Computed values

Calculations on K2Nd2IrO7 (R-3c, No. 167) with r²SCAN (remark: 4f levels left out; 4f moments left out) yield a gap slope with pressure of -8.1 meV/GPa, a calculated gap slope with log volume of 0.68 eV, a calculated least direct gap slope with log volume of 0.93 eV, a log moment slope with log volume of 0.12 and a hydrostatic bulk modulus of 84.3 GPa.

Calculations on Cu2TeSe (R3m, No. 160) with r²SCAN yield a unscreened plasma energy of free electrons of 5.33 eV, a least unscreened plasma energy over polarisations of 4.96 eV, a lowest plasmon of 2.54 eV, a width of clear window above plasmon of 0.00 eV, a plasmonic quality −ε1/ε2 at 633 nm of 3.2 and a sunlight absorbed by an opaque piece of 29 %.

Calculations on TlSrHoCl6 (P-31c) with r²SCAN+rVV10 yield an electron effective mass of 1.60 m_e.

Calculations on BaPd2AsP (I4/mmm, No. 139) with r²SCAN yield a volume of 20.5 Å³/atom.

With r²SCAN + SOC, we obtain for C15H12AgN3O3S (P-1, No. 2) a valence spin splitting of 0.00 meV, a valence spin splitting coefficient α of 0.00 eV Å, a conduction spin splitting of 0.00 meV and a conduction spin splitting coefficient α of 0.00 eV Å.

With r²SCAN, we obtain for Fe2HfSb (Fm-3m, No. 225) a volume of 15.1 Å³/atom.

With r²SCAN+U shifted to the HSE06 gap, we obtain for CoRuF6 (R-3, No. 148) a calculated onset above band gap of 0.03 eV, an onset of direct absorption at 10 per μm of 3.49 eV, a direct absorption at 589 nm of 0.00 per μm and an efficiency of an ideal solar cell 0.5 μm thick by direct absorption of 6.4 %.

Calculations on GdPdIn (P-62m) with r²SCAN yield a plasma frequency of 3.77 eV, a rms Fermi velocity of 4.84 ×10⁵ m/s, a resistivity times mean free path of 18.3 ×10⁻¹⁶ Ω m², a lowest plasma frequency of 3.20 eV, a highest plasma frequency of 4.70 eV and a resistivity times mean free path along best axis of 11.7 ×10⁻¹⁶ Ω m².